Simulation summary

With MACE-MPA-0 (machine-learned potential), we obtain for a neutral Hf-on-Mo antisite in HfZrMo4 (F-43m) (24-atom cell, from the pure elements) a formation energy of 0.5 eV.
Calculations on a neutral vacancy on the tungsten sublattice (site 2 of 2) in a sheet of NbW<sub>2</sub>S<sub>3</sub>Se<sub>3</sub> (27-atom cell, from the pure elements) with PET-OMat-S (machine-learned potential) yield a formation energy of 5.4 eV.
With GGA-PBEsol, we obtain for a neutral vacancy on the nickel sublattice (site 1 of 2) in monoclinic MnNi<sub>3</sub>F<sub>8</sub> (P2/m, no. 10) (24-atom cell, from the pure elements) (remark: doubtful) a formation energy of 1.3 eV.
Calculations on a neutral vacancy on the silver sublattice (site 1 of 2) in tetragonal Ag<sub>6</sub>InSn (P4/mmm, no. 123) (32-atom cell, from the pure elements) with r²SCAN yield a formation energy of 0.5 eV.
Calculations on a neutral Sb vacancy (next to 6 Te) in a sheet of GeSb2Se2Te2 (28-atom cell, from the pure elements) with PET-OMAD-S (machine-learned potential) yield a formation energy of 0.6 eV.
With optB88-vdW, we obtain for a neutral H vacancy in inverse perovskite LiSrH3 (Pm-3m) (40-atom cell, from the pure elements) (remark: doubtful: it includes the strain energy of another functional's geometry) a formation energy of 1.5 eV.
Calculations on a neutral vacancy on the sulfur sublattice (next to 3 V) in hexagonal MoVS<sub>4</sub> (P-6m2, no. 187) (24-atom cell, from the pure elements) with r²SCAN+D3(BJ) (remark: doubtful: it includes the strain energy of another functional's geometry) yield a formation energy of 2.2 eV.
Calculations on a neutral vacancy on the tungsten sublattice (site 1 of 7) in monoclinic TaW<sub>7</sub>N<sub>8</sub> (Pm, no. 6) (32-atom cell, from the pure elements) with AM05 (remark: doubtful: it includes the strain energy of another functional's geometry) yield a formation energy of -1.8 eV.
Calculations on a neutral vacancy on the selenium sublattice in triclinic BiSbSeTe<sub>2</sub> (P-1, no. 2) (30-atom cell, from the pure elements) with optB88-vdW (remark: doubtful: it includes the strain energy of another functional's geometry) yield a formation energy of 1.9 eV.
Calculations on a neutral N vacancy (site 1 of 4) in GaAl3N4 (Pmc21) (32-atom cell, from the pure elements) with DFT-LDA (remark: doubtful: it includes the strain energy of another functional's geometry) yield a formation energy of 6.2 eV.
Calculations on a neutral vacancy on the sulfur sublattice (3-fold site) in rhombohedral Sb<sub>2</sub>S<sub>3</sub> (antimony(III) sulfide) (R-3m, no. 166) (under -0.5% of biaxial strain in the (0001) plane, 35-atom cell, Sb-rich) with PBEsol+D3(BJ) (remark: doubtful: it includes the strain energy of another functional's geometry) yield a formation energy of 1.0 eV.
Calculations on a neutral vacancy on the carbon sublattice (next to 3 C and 1 Si) in rhombohedral SiC<sub>3</sub> (R3m, no. 160) (under -0.75% of biaxial strain in the (0001) plane ({111} on the underlying cubic axes), 28-atom cell, Si-rich) with PBE+D3 (remark: doubtful: it includes the strain energy of another functional's geometry) yield a formation energy of 3.2 eV.
With GGA-PBE, we obtain for a neutral Ag vacancy in AgHF2 (R-3m) (52-atom cell, from the pure elements) a formation energy of 0.6 eV.
Calculations on a neutral vacancy on the silver sublattice in orthorhombic AgNO<sub>2</sub> (silver(I) nitrite) (Imm2, no. 44) (32-atom cell, from the pure elements) with r²SCAN+D3(BJ) yield a formation energy of 1.0 eV.
Calculations on a neutral nitrogen interstitial in trigonal YScN<sub>2</sub> (P3m1, no. 156) (36-atom cell, from the pure elements) with PET-OMat-S (machine-learned potential) yield a formation energy of 2.5 eV.
With r²SCAN, we obtain for neutral oxygen in an interstitial position in beta-molybdenum monoboride (Cmcm, no. 63) (28-atom cell, Mo-rich) (remark: doubtful: it includes the strain energy of another functional's geometry) a formation energy of 3.5 eV.
With PBE+D3, we obtain for neutral antisite copper on the sodium sublattice (10-fold site) in monoclinic Na<sub>3</sub>Cu<sub>5</sub>O<sub>4</sub> (Cm, no. 8) (24-atom cell, from the pure elements) a formation energy of 2.0 eV.
Calculations on neutral antisite germanium on the silicon sublattice (next to 4 C) in trigonal GeSi<sub>2</sub>C<sub>2</sub>Sn (P3m1, no. 156) (24-atom cell, from the pure elements) with GGA-PBEsol yield a formation energy of 0.7 eV.
Calculations on a neutral vacancy on the oxygen sublattice (site 1 of 2) in hexagonal NaO (disodium peroxide) (P-62m, no. 189) (36-atom cell, Na-rich) with GGA-PBE yield a formation energy of -1.0 eV.
Calculations on neutral oxygen in an interstitial position in rhombohedral PbCdSSe (R3m, no. 160) (28-atom cell, from the pure elements) with optB88-vdW (remark: doubtful: it includes the strain energy of another functional's geometry) yield a formation energy of -0.8 eV.
With DFT-LDA, we obtain for a neutral Ga-on-Sb antisite in zinc-blende GaSb (F-43m) (32-atom cell, Ga-rich) (remark: doubtful: it includes the strain energy of another functional's geometry) a formation energy of 1.2 eV.
Calculations on a neutral vacancy on the barium sublattice in tetragonal BaSrTi<sub>2</sub>O<sub>6</sub> (BST 50/50) (P4mm, no. 99) (40-atom cell, from the pure elements) with PET-OMat-S (machine-learned potential) yield a formation energy of 7.9 eV.
With PET-OMat-S (machine-learned potential), we obtain for neutral antisite arsenic on the rhodium sublattice in antifluorite Rh<sub>2</sub>As (24-atom cell, As-rich) a formation energy of 1.7 eV.
Calculations on neutral hydrogen in an interstitial position in monoclinic ordered Al<sub>0.5</sub>Ga<sub>0.5</sub>N (Cm, no. 8) (under -1% of biaxial strain in the (11-20) plane, 32-atom cell, from the pure elements) with PET-OMat-S (machine-learned potential) yield a formation energy of 2.2 eV.